Simulation summary

Within PBEsol, Sc12SbAsSe10 (C2/m) is found to have a density of states N(E) averaged over approximately EF ± 0.4 eV of 0.556 states/eV per atom and a mixing enthalpy with respect to C2/m Sc6AsSe5 and C2/m Sc6SbSe5 of 1.615 meV per atom. Within r²SCAN, a neutral vacant carbon site (VC) (next to 1 Ge and 3 Si) in Ge5Si5C2 (P1) (simulation box of 24 atoms) is found to have a density of states N(E) averaged over approximately EF ± 0.4 eV of 0.174 states/eV per atom. Within MACE-MPA-0 (machine-learned potential), the (110) surface of Co4NiIn5 (P4/mmm) (6.5 Å thick layer) is found to have a surface energy of 1.11 J m⁻². The (100) surface of HfPTe (Immm) (10.8 Å thick layer) was studied in r²SCAN, where its electron affinity equals 4.54 eV. The (100) surface of BaPdSi3 (I4mm) (6.6 Å thick layer) was studied in AM05, where its E_vac − EF equals 3.22 eV. Within MS0, AgGe2P3 (Cc) (remark: doubtful: it includes the strain energy of another functional's geometry) is found to have a formation energy of 0.02 eV atom⁻¹. Within r²SCAN, MnFePd3Ni3 (P4mm) is found to have an a of 3.758 angstrom and a unit-cell edge length c of 7.283 angstrom. Within rMS-RPBEl, InGa4As2Sb3 (R3m) (remark: doubtful: it includes the strain energy of another functional's geometry) is found to have a formation energy of -0.18 eV atom⁻¹. Co8Ge5Si3 (R3) was studied in r²SCAN, where its a equals 6.359 angstrom and its unit-cell edge length c equals 15.67 angstrom. Within PBEsol, the (11-20) surface of Cd4ZnS4Se (R3m) (6.1 Å thick layer) is found to have a surface energy of 0.45 J m⁻². The neutral lanthanum self-interstitial (La_i) in La8SiSb5 (I-4) (simulation box of 28 atoms) was studied in r²SCAN, where its density of states N(E) averaged over approximately EF ± 0.4 eV equals 0.834 states/eV per atom. Within BEEF-vdW, the (110) surface of Mg2Y3Ag (P4/mmm) (7.8 Å thick layer) is found to have an E_vac − EF of 3.63 eV. Within r²SCAN+SOC, neutral antisite indium on the yttrium sublattice (InY) in Y2Cu3InGa4 (P-4m2) (simulation box of 30 atoms) is found to have a density of states N(E) averaged over approximately EF ± 0.4 eV of 0.343 states/eV per atom. Within LDA, the (101) surface of Pb2SeTe (P4/nmm) (8.4 Å thick layer) (remark: doubtful: it includes the strain energy of another functional's geometry) is found to have a surface energy of 0.52 J m⁻². Within r²SCAN, LaYAg2 (Fm-3m) is found to have a calculated band-gap energy of 0.00 eV. The (110) surface of Ba2MgSeO6 (Fm-3m) (5.6 Å thick layer) was studied in r²SCAN+D4, where its calculated minimum vertical band gap equals 1.885 eV. Within HSE06+D3(BJ), a sheet of ErSeI (Pmmn) (2 layers) (remark: not the ground state) is found to have an electron affinity of 3.87 eV. The (010) surface of Rb4IrO4 (C2/m) (6.5 Å thick layer) was studied in HSE06, where its surface energy equals 0.42 J m⁻². Within r²SCAN, InAuSb2 (P3m1) is found to have a density of states N(E) averaged over approximately EF ± 0.2 eV of 0.541 states/eV per atom and an average Fermi velocity of 6.417 10⁵ m/s. Within PBEsol, a niobium dopant on a hafnium site (NbHf) in HfCo4Al3 (P4/mmm) (1-in-4 replacement) is found to have a density of states N(E) averaged over approximately EF ± 0.4 eV of 0.587 states/eV per atom, a spin polarisation near the Fermi level of 17.71 %, a total spin moment ms of the cell of 4.42 Bohr magnetons and a highest spin magnetic moment among all atomic sites of 0.326 Bohr magnetons. Na6AsPS8 (Pm) was studied in N12, where its R at 589 nm equals 12.49 %, its 589 nm refractive index equals 2.093, its optical constant k at λ = 589 nm equals 0.000, its 193 nm refractive index equals 2.127 and its optical constant k at λ = 193 nm equals 1.474. Within HISS, the (100) surface of Sc2RuZn4 (P4/nmm) (6.7 Å thick layer) is found to have a calculated band-gap energy of 0.00 eV. The (001) surface of CrCu8 (I4/mmm) (5.4 Å thick layer) was studied in HSE06 (remark: doubtful), where its density of states N(E) averaged over approximately EF ± 0.2 eV equals 0.284 states/eV per atom. Mn6BSi2 (P-62m) was studied in SOGGA, where its volume per atom equals 10.3 Å³ per atom. An indium dopant on a lead site (InPb) (site 1 of 3) in Pb3Sn2Se4Te (Cm) (1-in-9 replacement) was studied in r²SCAN, where its calculated ε(lowest unoccupied) − ε(highest occupied) equals 0.000 eV. Within r²SCAN, Hf substituting for Ti in TiZn (P4/mmm) (1 in 16) is found to have an a of 2.872 angstrom, a unit-cell edge length c of 3.726 angstrom, an average distance from the dopant site to its 12 nearest neighbors of 2.835 angstrom and a per-atom volume change ΔV/V0 of 1.121 %. Ti5SiCN3 (Imm2) was studied in HSE06 (remark: doubtful: the cell and its end members may not have kept one structure), where its mixing enthalpy with respect to Immm Ti5C2N3 and Immm Ti5Si2N3 equals 195.2 meV per atom. Within HSE06, the (0001) surface of MgMn2F6 (R-3) (10.1 Å film) is found to have a mean nearest-neighbour distance of 2.051 angstrom, a z_max − z_min of the slab's atomic positions of 6.837 angstrom and a minimum interatomic distance of 2.025 angstrom. The (010) surface of Zr6IrCu5 (Cmmm) (6.8 Å thick layer) was studied in r²SCAN, where its density of states N(E) averaged over approximately EF ± 0.2 eV equals 1.200 states/eV per atom. The (001) surface of MgAgBi (P4/nmm) (20.6 Å film) was studied in PBEsol, where its surface energy equals 0.34 J m⁻². A platinum dopant on a silver site (PtAg) in Pd4AgZn5 (P4/mmm) (1-in-4 replacement) was studied in PBEsol, where its substitution energy equals -1.06 eV. Mg substituting for Ag in Ag2CuSbSe4 (I-42m) (1 in 8) was studied in r²SCAN, where its substitution energy equals -2.22 eV.